First-principles data

Formula, Space group, Theory, Result
post-perovskite SnCaO3, -, r2SCAN shifted to the HSE06 gap, static index of refraction (electronic only) 1.92; high-frequency relative permittivity 3.69; 589 nm refractive index 1.95; Δn(λ → ∞) 0.067; Δn(589 nm) 0.069; Abbe number Vd 39
Ra3V2S8, R-3m, r2SCAN+rVV10 shifted to the HSE06 gap, static index of refraction (electronic only) 2.53; high-frequency relative permittivity 6.42; 589 nm refractive index 2.89; Δn(λ → ∞) 0.016; Δn(589 nm) 0.058; absorption threshold for vertical transitions at α = 1 μm⁻¹ 2.43 eV
orthorhombic AuYSrTeSe2, "Cmcm, No. 63", r2SCAN+rVV10 shifted to the HSE06 gap, static index of refraction (electronic only) 2.79; high-frequency relative permittivity 7.77; 589 nm refractive index 3.15; Δn(λ → ∞) 0.077; Δn(589 nm) 0.147; absorption threshold for vertical transitions at α = 1 μm⁻¹ 1.82 eV
monoclinic (VO)2F4·3H2O, "C2/c, No. 15", r2SCAN+U+rVV10 shifted to the HSE06 gap, static index of refraction (electronic only) 1.64; high-frequency relative permittivity 2.70; 589 nm refractive index 1.66; Δn(λ → ∞) 0.221; Δn(589 nm) 0.237; Abbe number Vd 46
monoclinic BeI2O6, "C2/c, No. 15", r2SCAN+rVV10 shifted to the HSE06 gap, static index of refraction (electronic only) 1.92; high-frequency relative permittivity 3.67; 589 nm refractive index 1.96; Δn(λ → ∞) 0.166; Δn(589 nm) 0.179; Abbe number Vd 29
monoclinic AuRbCsP, "P2_1/m, No. 11", r2SCAN+rVV10 shifted to the HSE06 gap, static index of refraction (electronic only) 2.58; high-frequency relative permittivity 6.65; 589 nm refractive index 3.17; Δn(λ → ∞) 0.470; Δn(589 nm) 1.132; absorption threshold for vertical transitions at α = 1 μm⁻¹ 1.54 eV
RbKPb2Cl6, Amm2, r2SCAN+rVV10 shifted to the HSE06 gap, static index of refraction (electronic only) 1.87; high-frequency relative permittivity 3.51; 589 nm refractive index 1.95; Δn(λ → ∞) 0.039; Δn(589 nm) 0.057; Abbe number Vd 15
CsTl2InCl4, P2/m, r2SCAN+rVV10 shifted to the HSE06 gap, static index of refraction (electronic only) 1.98; high-frequency relative permittivity 3.93; 589 nm refractive index 2.07; Δn(λ → ∞) 0.004; Δn(589 nm) 0.005; Abbe number Vd 14
monoclinic PbH3SBr3, "Cm, No. 8", r2SCAN shifted to the HSE06 gap+SOC, static index of refraction (electronic only) 2.13; high-frequency relative permittivity 4.55; 589 nm refractive index 2.26; Δn(λ → ∞) 0.089; Δn(589 nm) 0.141; Abbe number Vd 10
orthorhombic Ga2SrS4, "Fddd, No. 70", r2SCAN shifted to the HSE06 gap, static index of refraction (electronic only) 2.20; high-frequency relative permittivity 4.84; 589 nm refractive index 2.28; Δn(λ → ∞) 0.130; Δn(589 nm) 0.148; Abbe number Vd 22
monoclinic C12H11ClO, "Cc, No. 9", r2SCAN+rVV10 shifted to the HSE06 gap, static index of refraction (electronic only) 1.90; high-frequency relative permittivity 3.61; 589 nm refractive index 2.02; Δn(λ → ∞) 0.494; Δn(589 nm) 0.642; Abbe number Vd 7.4
Lu4Zr3O12, P1, r2SCAN shifted to the HSE06 gap, static index of refraction (electronic only) 2.01; high-frequency relative permittivity 4.05; 589 nm refractive index 2.04; Δn(λ → ∞) 0.042; Δn(589 nm) 0.046; Abbe number Vd 46
tetragonal Sr4SiP4, "P4_2/nmc, No. 137", r2SCAN+rVV10 shifted to the HSE06 gap, static index of refraction (electronic only) 2.77; high-frequency relative permittivity 7.65; 589 nm refractive index 3.39; Δn(λ → ∞) 0.062; Δn(589 nm) 0.206; absorption threshold for vertical transitions at α = 1 μm⁻¹ 1.71 eV
triclinic CoV3P4O16, "P1, No. 1", r2SCAN+U shifted to the HSE06 gap, static index of refraction (electronic only) 1.97; high-frequency relative permittivity 3.87; 589 nm refractive index 1.67; Δn(λ → ∞) 0.156; Δn(589 nm) 0.684; absorption threshold for vertical transitions at α = 1 μm⁻¹ 1.73 eV
triclinic C14H16N4O3, "P-1, No. 2", r2SCAN+rVV10 shifted to the HSE06 gap, static index of refraction (electronic only) 1.81; high-frequency relative permittivity 3.26; 589 nm refractive index 1.87; Δn(λ → ∞) 0.478; Δn(589 nm) 0.580; Abbe number Vd 15
triclinic Ir3MgLa5O16, "P-1, No. 2", r2SCAN shifted to the HSE06 gap, static index of refraction (electronic only) 2.77; high-frequency relative permittivity 7.68; 589 nm refractive index 2.08; Δn(λ → ∞) 0.539; Δn(589 nm) 0.609; absorption threshold for vertical transitions at α = 1 μm⁻¹ 1.20 eV
monoclinic AuPS2, "Cm, No. 8", r2SCAN+rVV10 shifted to the HSE06 gap, static index of refraction (electronic only) 3.42; high-frequency relative permittivity 11.7; 589 nm refractive index 3.86; Δn(λ → ∞) 1.141; Δn(589 nm) 1.395; absorption threshold for vertical transitions at α = 1 μm⁻¹ 1.23 eV
Rb2Y2HfSe6, C2/m, r2SCAN+rVV10 shifted to the HSE06 gap, static index of refraction (electronic only) 2.33; high-frequency relative permittivity 5.43; 589 nm refractive index 2.52; Δn(λ → ∞) 0.178; Δn(589 nm) 0.268; absorption threshold for vertical transitions at α = 1 μm⁻¹ 3.23 eV
AsPSe4, C2/c, r2SCAN+rVV10 shifted to the HSE06 gap, static index of refraction (electronic only) 2.91; high-frequency relative permittivity 8.49; 589 nm refractive index 3.75; Δn(λ → ∞) 0.826; Δn(589 nm) 1.565; absorption threshold for vertical transitions at α = 1 μm⁻¹ 1.82 eV
orthorhombic ScCeRbSe5, "Cmcm, No. 63", r2SCAN+rVV10 shifted to the HSE06 gap, static index of refraction (electronic only) 2.75; high-frequency relative permittivity 7.57; 589 nm refractive index 3.35; Δn(λ → ∞) 0.194; Δn(589 nm) 0.482; absorption threshold for vertical transitions at α = 1 μm⁻¹ 1.54 eV
monoclinic C19H18O, "C2, No. 5", r2SCAN+rVV10 shifted to the HSE06 gap, static index of refraction (electronic only) 1.88; high-frequency relative permittivity 3.53; 589 nm refractive index 1.98; Δn(λ → ∞) 0.196; Δn(589 nm) 0.279; Abbe number Vd 10
triclinic VBaO3, "P1, No. 1", r2SCAN+U shifted to the HSE06 gap, static index of refraction (electronic only) 2.49; high-frequency relative permittivity 6.22; 589 nm refractive index 2.58; Δn(λ → ∞) 0.234; Δn(589 nm) 0.663; absorption threshold for vertical transitions at α = 1 μm⁻¹ 1.76 eV
orthorhombic CuTl2Cl3F, "Cmmm, No. 65", r2SCAN shifted to the HSE06 gap, static index of refraction (electronic only) 2.04; high-frequency relative permittivity 4.15; 589 nm refractive index 2.12; Δn(λ → ∞) 0.162; Δn(589 nm) 0.209; absorption threshold for vertical transitions at α = 1 μm⁻¹ 2.71 eV
monoclinic (NH3)2·H2O, "P2_1/c, No. 14", r2SCAN+rVV10 shifted to the HSE06 gap, static index of refraction (electronic only) 1.47; high-frequency relative permittivity 2.16; 589 nm refractive index 1.48; Δn(λ → ∞) 0.043; Δn(589 nm) 0.046; Abbe number Vd 68